DFT results

## Ca2C6P (R-3m)
r2SCAN+rVV10 results
calculated band gap: 0.0 eV

## K2(NH3)H2 (Cm)
PBE results
calculated density: 1.27 g/cc
cohesive energy of the solid: 2.55 eV per atom

## La2MnPtO6 (P21/c)
r2SCAN+U results
average volume per atom: 13 Å3/atom

## LaTiTaO6 (C2/c)
PBE results
heat of formation: -3.2 eV per atom

## MnFeIrO4 (Imma)
r2SCAN results
net spin moment: 0.0 μ_B/atom

## PbTiGeO5 (Fmmm)
r2SCAN results
net spin moment: 0.0 μ_B/atom

## Cs5Nb2Sn10 (Amm2)
r2SCAN results
average volume per atom: 39 Å3/atom

## Sr2Pt3O8 (R-3m)
PBE results
net spin moment: 0.0 μ_B/atom

## Sc2Mo4Al3B6 (R-3m)
PBE results
net spin moment: 0.0 μ_B/atom

## Cs6PtSeI2 (P4mm)
r2SCAN+rVV10 results
average volume per atom: 46 Å3/atom

## Cs2Zn3GaP4 (C222)
r2SCAN results
average volume per atom: 24 Å3/atom

## NbCoPd2 (I4/mmm)
r2SCAN results
average volume per atom: 15 Å3/atom

## WMn5B4 (P41212)
r2SCAN results
calculated density: 8.81 g/cc
signed distance to the hull of all other phases (positive above): 55 meV/atom
cohesive energy of the solid: 5.22 eV per atom
electronic density of states at the Fermi level N(E_F): 0.38 per eV per atom

## LuBr3 (R-3)
r2SCAN results
ε_∞ (r2SCAN): 3.30

## Sr2ZnF6 (R-3)
r2SCAN results
heat of formation: -3.6 eV per atom

## BaHfF6 (Fm-3m)
PBE0 results
calculated band gap: 9.9 eV